* NF3 (nitrogen(III) fluoride) (space group P213): r2SCAN+rVV10 V/N 13.6 Å³ per atom
* Cu2HfSe3 (space group C2/m): HSE06 calculated direct band gap 1.44 eV
* strontium copper oxide SrCu2O3 (space group Cmmm): r2SCAN+U, with HSE06's ε∞ static dielectric constant 10.0
* thallium neodymium oxide TlNdO3 (space group R-3), (0001) facet: r2SCAN+rVV10 (remark: 4f levels left out) E_vac − E_VBM 6.32 eV
* HfSF (space group P213): r2SCAN ΔEf -2.31 eV/atom
* In3Br4 (space group Pm-3m): r2SCAN+rVV10 calculated density 4.71 g/cm3, energy above the convex hull of competing phases 151 meV per atom, energy of cohesion 2.65 eV/atom, density of states at the Fermi energy 0.37 per eV per atom
* barium calcium cobalt nitride Ba4CaCo2N4 (space group P21/c): r2SCAN B0 44 GPa
* gallium sulfide Ga3S4 (space group P-3m1): r2SCAN calculated density 3.76 g/cm3, energy above the convex hull of competing phases 162 meV per atom, energy of cohesion 3.55 eV/atom, density of states at the Fermi energy 0.47 per eV per atom
* Ag2Te (silver(I) telluride) (space group P-3m1): rev-vdW-DF2 calculated energy gap 0.00 eV; vs experimental value: Ag2Te (P21/c): band gap 0.06 eV
* Tl2ReTcS4 (space group R-3): G0W0 with spin-orbit coupling calculated energy gap 1.75 eV
* cobalt gallium telluride CoGaTe3 (space group P-3m1), spin-orbit: if heavy: Eliashberg theory (on r2SCAN's linear response, with PBEsol's spin-orbit correction) superconducting transition temperature from isotropic Eliashberg theory 0.2 K, anisotropic Eliashberg Tc (r2SCAN, with any spin-orbit correction) 0.2 K, electron-phonon mass enhancement parameter λ 0.41, logarithmic moment ω_log of the Eliashberg spectral function at the r2SCAN level, after any spin-orbit correction 10.9 meV, electronic heat capacity coefficient calculated with r2SCAN, after any correction for spin-orbit interaction 5.10 mJ/(mol K²), clean-limit λL (r2SCAN, SOC-corrected where applicable) 101 nm
* 3R-AgRhO2: SCAN magnetic moment per atom 0.00 μB per atom